K$_3$TlIn$_2$I$_6$ [C2/m, no. 12] / r2SCAN+rVV10 / 3p-projected electron count per K site in the occupied bands 6.0 / occupied K 3p band centre relative to the VBM -13.38 eV / 6s-projected electron count per Tl site in the occupied bands 2.0 / occupied Tl 6s band centre relative to the VBM -4.25 eV / 6p-projected electron count per Tl site in the occupied bands 0.9 / 5s-projected electron count per In site in the occupied bands 2.0